crystal & case & theory & remark & result \\
\hline
monoclinic (P21/c) HfO2 with Ba on 6.25% of the cation sites and compensating vacancies on 3.12% of the O sites & clamped to the polar phase's (001) plane at 0% biaxial strain, in its own lowest orientation, one quasi-random Hf30Ba2O62 cell & r2SCAN+rVV10 & - & effective coordination number around Ba 6.0; mean bond length at Ba sites 2.568 Å; effective coordination number around Hf 6.4; mean bond length at Hf sites 2.118 Å; effective coordination number around O 3.2; mean bond length at O sites 2.123 Å \\
Pca2₁ HfO2 with 3.12% Ba on cation sites, compensated by vacancies on 1.56% of O sites & ε_xx = ε_yy = +3% referred to the polar phase's (001) plane, this phase's own lowest-energy orientation, one SQS realization, Hf31BaO63 & r2SCAN+rVV10 & - & effective coordination number around Ba 6.8; mean bond length at Ba sites 2.613 Å; effective coordination number around Hf 6.4; mean bond length at Hf sites 2.132 Å; effective coordination number around O 3.2; mean bond length at O sites 2.133 Å \\
Ba-alloyed RP Sr3Ti2O7 (2 Sr → Ba per 2 f.u.) & energetically most favorable arrangement found, stress-free cell (I4/mmm) & r2SCAN+rVV10 & not checked against measurements & effective number of nearest neighbors around Ba 12.0; largest Ba displacement magnitude u_max from ideal positions 0.00 Å; average distance from Ti to its bonded neighbors 1.970 Å; minimum bond length around Ti 1.930 Å; effective number of nearest neighbors around Ti 5.9; largest Ti displacement magnitude u_max from ideal positions 0.09 Å \\
P21/c monoclinic phase of HfO2 with Ba dopants at 6.25% of cation sites and charge-neutralizing O vacancies at 3.12% of sites & fully relaxed, single Hf30Ba2O62 SQS & r2SCAN+rVV10 & - & effective coordination number around Ba 6.2; mean bond length at Ba sites 2.580 Å; effective coordination number around Hf 6.4; mean bond length at Hf sites 2.115 Å; effective coordination number around O 3.2; mean bond length at O sites 2.120 Å \\